Computed values

compound  space group  case  functional  remark  result
orthorhombic ordered GaSb0.5P0.5  Pmc21  -  hybrid DFT (HSE06)  -  ρ 4.993 g/cm3; mean nearest-neighbour distance 2.442 Å; average distance from P to its 4 nearest neighbors 2.400 Å; average distance from Sb to its 4 nearest neighbors 2.625 Å
rhombohedral tricalcium tungstate (Ca3WO6)  R-3  W-site Ta (Ta_W) (site 1 of 2), 1 of 4 replaced  hybrid DFT (HSE06)  doubtful: it includes the strain energy of another functional's geometry  energy of substitution 0.36 eV
orthorhombic VW5Mo6  Immm  Mo-site Pb (Pb_Mo) (next to 2 V and 6 W), 1 of 12 replaced  hybrid DFT (HSE06)  -  energy of substitution 3.11 eV
trigonal InGa5N5Sb  P3m1  -  r²SCAN+SOC  -  electronic DOS in a window of about ±0.4 eV centered on the Fermi energy 0.096 states/eV per atom
tetragonal Sc4TiSb5  I4/mmm  -  PET-OMat-S (machine-learned potential)  -  Voigt–Reuss–Hill shear modulus 32.56 GPa; Young's modulus (Voigt–Reuss–Hill average) 84.03 GPa; elastic stiffness constant C11 108.3 GPa; elastic stiffness constant C12 70.72 GPa; elastic stiffness constant C13 21.20 GPa; elastic stiffness constant C33 159.0 GPa
L12 Fe3Ge  -  Ge-site Bi (Bi_Ge), 1 of 8 replaced  MACE-MPA-0 (machine-learned potential)  -  energy of substitution 2.35 eV
triclinic InAl2B2As5  P1  neutral vacant B site (Va_B) (site 1 of 2), 30-site supercell  AM05  -  calculated HOMO-LUMO gap 0.000 eV
tetragonal Sc5GeTe4  I4/m  (100) slab, 13.7 Å slab  DFT (PBEsol)  -  surface energy 0.88 J m-2
delta-lithium aluminate  -  (110) slab, 9.6 Å slab  PBEsol+D3(BJ)  -  E_vac − E_CBM 1.90 eV
orthorhombic CeAgSi2  Cmcm  -  HSE03  -  calculated bandgap energy 0.00 eV
Sr2AlNbO6  Fm-3m  Fe substituting for Nb, 1 in 4  PBEsol+U  -  total magnetic moment per cell 3 μB; largest atomic spin magnetic moment 3.160 μB
1T-platinum diselenide  -  2D sheet, 2-layer  DFT (LDA)  -  ionisation energy 4.96 eV
orthorhombic Pd5Ag  Cmmm  (010) slab, 11.7 Å slab  r²SCAN+D3(BJ)-ATM+SOC  -  electronic DOS in a window of about ±0.2 eV centered on the Fermi energy 1.358 states/eV per atom
cubic copper(I) hexafluoroantimonate (CuSbF6)  Fm-3m  Sb-site Sn (Sn_Sb), 1 of 4 replaced  DFT (PBEsol)  -  electronic DOS in a window of about ±0.4 eV centered on the Fermi energy 0.291 states/eV per atom; spin polarization around the Fermi energy -51.05 %; total magnetic moment per cell 1.043 μB; largest atomic spin magnetic moment 0.312 μB
tetragonal SrCuMnGe2  I-4m2  -  HISS  -  magnetization M 0.81 μB/atom
MgY2Cu2  P4/mbm  (100) surface, 7.6 Å film  DFT (PBEsol)  doubtful  electronic DOS in a window of about ±0.2 eV centered on the Fermi energy 0.773 states/eV per atom
CaPtSn  P-62m  (10-10) surface, 12.7 Å film  DFT (r2SCAN)  -  electronic DOS in a window of about ±0.2 eV centered on the Fermi energy 0.452 states/eV per atom
rhombohedral Rb4CdCl6  R-3c  Rb-site Cs (Cs_Rb) (8-fold site), 1 of 16 replaced  MN15  -  calculated largest spacing between adjacent energy levels near the Fermi level 6.480 eV; calculated HOMO-LUMO gap 6.480 eV
Sn4Si4C5Ge3  P1  neutral Si-on-C antisite (site 3 of 5), 32-atom cell, from the pure elements  DFT (PBEsol)  -  defect formation energy -1.30 eV
cubic Sr2Rh  Fm-3m  (111) slab, 8.3 Å slab  DFT (r2SCAN)  -  work function φ 2.36 eV
monoclinic PtAuBi6  C2/m  neutral vacant Pt site (Va_Pt), 32-site supercell  DFT (r2SCAN)  -  mean outward NN displacement Δr around the defect -0.123 Å; maximum change in position of a host atom 0.178 Å
TaSn3Se8  P-3m1  neutral Se-on-Sn antisite (site 1 of 2), 36-atom cell  HLE17  -  electronic DOS in a window of about ±0.4 eV centered on the Fermi energy 0.235 states/eV per atom
tetragonal Zr2Sn  P4/nmm  (100) slab, 10.2 Å slab  SCAN+rVV10  -  work function φ 3.87 eV
orthorhombic WMo2Si6  Fmmm  (001) slab, 20.3 Å slab  HSE12+SOC  -  work function φ 3.92 eV